Within r2SCAN+rVV10 with HSE06 band edges, the CdO(100) (Fm-3m)/InI(010) (Cmcm) interface is found to have a valence-band offset (CdO minus InI) of -1.30 eV and a conduction-band offset (CdO minus InI) of -1.84 eV.